We ran HSE06+D3(BJ) on Hf2ZrTe3S2Se (Cm) and found that its E_f is -1.36 eV per atom.

When VGeP (P4/nmm) is calculated with hybrid DFT (HSE06), the E_f is -0.37 eV per atom.

When HgCd3S4 (P-4m2) is calculated with DFT-PBEsol, the E_f is -0.51 eV per atom.

We ran r²SCAN+SOC on CdHg2Zn2Se5 (cadmium mercury zinc selenide) (R3m) (remark: doubtful: it includes the strain energy of another functional's geometry) and found that its E_f is -0.57 eV per atom.

Experiment gives CdGeP2 (I-42d) a formation enthalpy of -97.2 kJ/mol. When CdGeP2 chalcopyrite is calculated with MS-B86bl, the E_f is -0.09 eV per atom.

When ZrV2B2 (zirconium vanadium boride) (I4/mmm) is calculated with DFT (r2SCAN), the E_f is -0.69 eV per atom.

We ran hybrid DFT (HSE06) on Be2HgZnSe4 (beryllium mercury zinc selenide) (Cm) and found that its E_f is -0.67 eV per atom.

We ran LAK on KZn2Cd2As3 (potassium zinc cadmium arsenide) (R-3m) (remark: doubtful: it includes the strain energy of another functional's geometry) and found that its E_f is -0.32 eV per atom.